DFT results

Formula	Symmetry	System	Method	Result
Cr2IrAl2B2	Cmmm	193Ir Mössbauer spectrum	r2SCAN meta-GGA	nuclear quadrupole splitting of Ir 0.30 mm/s; zz component of the Ir electric-field-gradient tensor in its principal axis system 1.84 ×10²¹ V/m²; η of the EFG at Ir 0.67
La2Rh2AuSi3	Amm2	197Au Mössbauer parameters	r2SCAN meta-GGA	nuclear quadrupole splitting of Au 5.16 mm/s; zz component of the Au electric-field-gradient tensor in its principal axis system 48.5 ×10²¹ V/m²; η of the EFG at Au 0.11